Computed values

Pt2AuHg3 (P4/mmm), at 3 GPa / BEEF-vdW (remark: without LO-TO splitting) / highest zone-center phonon: 135 cm⁻¹
VTi3C4 (I4/mmm) / PET-MAD-S 1.6 (machine-learned potential) (remark: without LO-TO splitting) / highest zone-center phonon: 645 cm⁻¹
CaPb4S5 (Immm) / DFT-PBEsol (remark: without LO-TO splitting) / highest zone-center phonon: 246 cm⁻¹
Cd2Hg2ZnSe5 (Cm), -0.75% biaxial strain in the (001) plane / DFT (r2SCAN) (remark: without LO-TO splitting) / highest zone-center phonon: 207 cm⁻¹
Th2As2Se (P-3m1) / SevenNet-0 (machine-learned potential) (remark: without LO-TO splitting) / highest zone-center phonon: 141 cm⁻¹
YPd2Ge2 (I4/mmm), +1% uniaxial strain along [100] / PET-OMat-S (machine-learned potential) (remark: without LO-TO splitting) / highest zone-center phonon: 255 cm⁻¹
RbLiO6 (C2/m) / DFT (r2SCAN) (remark: without LO-TO splitting) / highest zone-center phonon: 1351 cm⁻¹
rutile-type ZrO2 (P42/mnm), at 8 GPa / DFT-PBEsol (remark: without LO-TO splitting) / highest zone-center phonon: 810 cm⁻¹; vs experiment: ZrO2 (monoclinic, P21/c) at ambient pressure: highest zone-centre phonon = 757 cm⁻¹ (highest Raman-active mode, Raman spectroscopy)
HgZn4Te5 (R3m), +3% uniaxial strain along [1-100] / DFT-PBEsol (remark: without LO-TO splitting) / highest zone-center phonon: 193 cm⁻¹
AgAuSn4 (P4/mmm) / hybrid DFT (HSE06) (remark: without LO-TO splitting) / highest zone-center phonon: 134 cm⁻¹
LaAuZn (P-6m2) / DFT-PBEsol (remark: without LO-TO splitting) / highest zone-center phonon: 170 cm⁻¹
KSbS2 (P-3m1) / DFT (LDA) (remark: without LO-TO splitting) / highest zone-center phonon: 258 cm⁻¹
TlMgZnBO3Br2 (R3) / PBE0 (remark: without LO-TO splitting) / highest zone-center phonon: 1282 cm⁻¹
Ag2HgSnS4 (I-42m), +1% uniaxial strain along [001] / MACE-MPA-0 (machine-learned potential) (remark: without LO-TO splitting) / highest zone-center phonon: 299 cm⁻¹
TaNbAsBi (Pc) / DFT-PBEsol (remark: without LO-TO splitting) / highest zone-center phonon: 263 cm⁻¹
RbBaP (P63/mmc) / MACE-MPA-0 (machine-learned potential) (remark: without LO-TO splitting) / highest zone-center phonon: 171 cm⁻¹
Mg2HfIn (P4/mmm) / DFT-PBEsol (remark: without LO-TO splitting) / highest zone-center phonon: 277 cm⁻¹
Al4P2AsSb (Amm2) / DFT-PBEsol (remark: without LO-TO splitting) / highest zone-center phonon: 412 cm⁻¹
Na3Ag2AuF6 (C2/m), -0.8% biaxial strain in the (001) plane / DFT-PBEsol (remark: without LO-TO splitting) / highest zone-center phonon: 517 cm⁻¹
KAlO2 (Pna21), on the lattice of AgAlO2 / DFT (r2SCAN) (remark: without LO-TO splitting) / highest zone-center phonon: 1093 cm⁻¹
MgCd3STe3 (Pm) / MACE-MPA-0 (machine-learned potential) (remark: without LO-TO splitting) / highest zone-center phonon: 276 cm⁻¹
MgHgZn2Se4 (P-4m2), -4.5% biaxial strain in the (001) plane / hybrid DFT (HSE06) (remark: without LO-TO splitting) / highest zone-center phonon: 344 cm⁻¹
Hf5BN4 (I4/m), at 6 GPa / DFT (r2SCAN) (remark: without LO-TO splitting) / highest zone-center phonon: 698 cm⁻¹
Pt2Si (Immm), on the lattice of Cu2Si / DFT-PBEsol (remark: without LO-TO splitting) / highest zone-center phonon: 366 cm⁻¹